Within ωB97M-V//ωB97X-D3(BJ), the reaction Sn(SH)3(g) + e⁻ → Sn(SH)2(g) + SH⁺(g) + 2e⁻ (remark: not checked against measurements) is found to have a thermochemical reaction threshold ΔE(0 K) of 11.65 eV.
Within PW6B95-D3(BJ)//ωB97X-D3(BJ) (ωB97X-V for some structures), the gas-phase oxidative addition Ru(PhEt) + HI → RuH(PhEt)I (PhEt: ethylbenzene) (remark: the same calculation in ωB97M-V missed its lab check on transition metals' reaction enthalpies) is found to have an enthalpy of reaction at 298 K of -267.0 kJ mol⁻¹.
a symmetric Σ5 [001] tilt grain boundary on the (310) plane of CsCl-type NiAl containing Mn in place of Ni (1.29 solute atoms per nm²) was studied in r²SCAN + Landauer transport (remark: this method missed its lab check on pure metals' clean boundaries; what a magnetic solute adds depends strongly on the functional; may not be converged), where its ΔRA relative to the clean boundary equals 0.182 fΩ m², its RA product equals 0.757 fΩ m², its mean probability of electron backscattering at the interface equals 43.1 % and its G/A (Landauer) equals 0.5693 ×10¹⁵ S/m².
wurtzite-type AlN with calcium substituted on 4.17% and titanium on 4.17% of the cation sites (stress-free, one quasi-random Al44Ca2Ti2N48 cell) was studied in DFT (r2SCAN) (remark: the same calculation in r2SCAN+rVV10 missed its lab check), where its ε∞ (E ⊥ c) equals 4.42 and its ion-clamped dielectric constant parallel to c equals 4.63.
Within r²SCAN+rVV10, one Al atom on suspended graphene with a H-saturated double vacancy, each of its 4 edge atoms bearing one H (where it lands, in a periodic sheet of 74 atoms) is found to have an E_vac − E_F on the atom's side of 4.17 eV.
An In atom (bonded to 5 O; to 6 O without the defect; 2.06 Å from the defect) at an O vacancy (charge 0; the missing O was bonded to 3 In; nearest metals In at 1.7 Å, In at 2.1 Å, In at 2.4 Å, Ga at 2.9 Å and Ga at 3.5 Å) in amorphous InGaZnO4 cooled from the melt at 3 K/ps was studied in DFT (r2SCAN) (remark: not checked against measurements; a learned potential made the glass; with the core hole its sign may differ), where its initial-state In 1s binding energy relative to the average for indium in the defect-free film equals -0.05 eV and its initial-state chemical shift of the In 1s XPS binding energy from the same atom's defect-free value equals 0.39 eV.
Within DFT (r2SCAN), lanthanum-doped wurtzite Al0.83Sc0.17N (16.7% of cation sites) (stress-free, one quasi-random Al32Sc8La8N48 cell) is found to have a static dielectric constant in the c-plane, strain-clamped of 12.47 and an ε_∥(0) for E ∥ c at fixed strain of 14.98.
An O atom (of a hydroxyl; neighbours Zn at 1.96 Å (which has 4 O), Zn at 2.10 Å (5 O), Zn at 2.13 Å (4 O); H at 0.981 Å; 0.98 Å from the defect) at interstitial H (charge +1; as a hydroxyl; nearest metals Zn at 2.5 Å, Zn at 2.5 Å, Zn at 2.6 Å, Zn at 2.6 Å and Zn at 2.6 Å) in amorphous indium zinc oxide with an atomic In:Zn ratio of 1:3 (1 eV broadening, energy scale calibrated to ZnO's measured peak) was studied in LAK with a full core hole on r²SCAN geometries (remark: such values missed their lab check; a learned potential made the glass; includes a lasting rearrangement of the glass), where its photon energy at which the O K-edge absorption cross section first reaches 0.25 Mb equals 533.67 eV, its O K-edge absorption centroid position in the 528–548 eV window equals 539.47 eV, its energy of the 1st of 2 peaks in the oxygen K-edge X-ray absorption spectrum equals 536.0 eV and its O K-edge absorption peak energy (2nd of 2 peaks) equals 544.2 eV.
an isolated neutral Cl–Co atom pair (lowest electronic state found, relative to the separate atoms) was studied in scalar-relativistic r²SCAN (remark: not checked against measurements; r2SCAN's free Co atom has a configuration that isn't the lowest in CCSD(T)), where its E_int at R = 0.8 Å equals 155.6 eV, its E_int at R = 0.9 Å equals 92.11 eV, its E_int at R = 1 Å equals 57.28 eV, its E_int at R = 1.1 Å equals 35.41 eV, its E_int at R = 1.2 Å equals 21.42 eV and its E_int at R = 1.3 Å equals 12.25 eV.
Within harmonic transition-state theory on rev-vdW-DF2, the surface step WOF4* + H* ⟶ WOF3* + HF* on tetragonal WSi2(112) terminated by Si (remark: this method missed its lab check on barriers) is found to have a lg(k_f/s⁻¹) at 200 °C, site-normalised, unit coverages of -2.8, a lg(k_f/s⁻¹) at 300 °C, site-normalised, unit coverages of -0.1, a lg(k_f/s⁻¹) at 400 °C, site-normalised, unit coverages of 1.8 and a log10 k_b (s⁻¹ per site, unit coverages) at 300 °C of -3.1.
an isolated pair of neutral Ge and Ba atoms (lowest electronic state found, relative to the separate atoms) was studied in scalar-relativistic Hartree-Fock (remark: not checked against measurements), where its E_int at R = 0.3 Å equals 10449.9 eV, its E_int at R = 0.35 Å equals 7093.5 eV, its E_int at R = 0.4 Å equals 4930.2 eV, its E_int at R = 0.45 Å equals 3467.1 eV, its E_int at R = 0.5 Å equals 2520.8 eV and its E_int at R = 0.6 Å equals 1429.6 eV.
yttrium-doped wurtzite AlN (33.3% of cation sites) ((0001) film at +2% biaxial strain, one quasi-random Al32Y16N48 cell) was studied in DFT-PBEsol (remark: the same calculation in r2SCAN+rVV10 missed its lab check), where its ε∞ (E ⊥ c) equals 5.69 and its ion-clamped dielectric constant parallel to c equals 5.83.